Simulation summary

[HSE06] MgPbS2 (R-3m): volume = 21.9 A^3/atom